Calculations on monolayer WSSe stacked on monolayer W0.5Mo0.5S2 with r2SCAN+rVV10 yield a binding energy of 18.0 meV/Å², a spacing of 3.47 Å and an interface dipole of -0.0753 eV.

Calculations on monolayer SnSe2 stacked on monolayer InSe with r2SCAN+rVV10 yield a binding energy of 11.9 meV/Å², a spacing of 3.52 Å and an interface dipole of 0.0231 eV.

Calculations on MoTeS on WTe2 with r2SCAN+rVV10 (remark: unreliable, as it has next to no gap) yield a binding energy of 18.1 meV/Å², a spacing of 3.59 Å and an interface dipole of 0.222 eV.

With r2SCAN+rVV10, we obtain for monolayer BiTeI stacked on monolayer WSe2 a binding energy of 13.4 meV/Å² and a spacing of 3.62 Å.